[vdW-DF2] molybdite (molybdenum(VI) oxide), 2D slab, 1L: IP = 8.60 eV; vs experimental value: MoO3 (Pnma): ionisation energy 9.5 eV
[GGA-PBEsol] rhombohedral Sr2N (strontium subnitride) (R-3m, #166), (11-20) surface plane, 3.8-Å-thick slab: average nearest-neighbor distance = 2.336 Å, film thickness t from the outermost nuclear positions = 2.096 Å, minimum distance between any two atoms = 2.336 Å
[r2SCAN+D3(BJ)] MoW3S8 (R3m), sheet, 2 layers: average nearest-neighbor distance = 2.404 Å, height difference Δz between the highest and lowest atoms = 9.335 Å, average spacing between neighboring layers = 6.215 Å
[LDA] monoclinic In3Ga3Se4Te2 (Cm, #8), 2D slab, 1L (remark: doubtful): electron affinity = 4.39 eV
[GGA-PBEsol] tetragonal RuNiAl2(110) surface (P4/mmm, #123), 6.3-Å-thick slab: E_vac − EF = 4.86 eV
[PET-OMat-S (machine-learned potential)] rhombohedral Hg2Zn3S5(11-20) surface (R3m, #160), 5.9-Å-thick slab: surface energy = 0.25 J/m²
[HSEsol] titanium dioxide(B) (C2/m, #12), (110) surface plane, 3.6-Å-thick slab: electron affinity = 3.89 eV; vs experimental value: TiO2 (phase not stated): electron affinity 4.8 eV (single crystal, (110) face, derived from measured work function minus bulk Fermi level depth, UPS and conductivity)
[GGA-PBE] PdNiGeSi (Pmc21), (010) surface, 18.2 Å film: E_vac − EF = 4.27 eV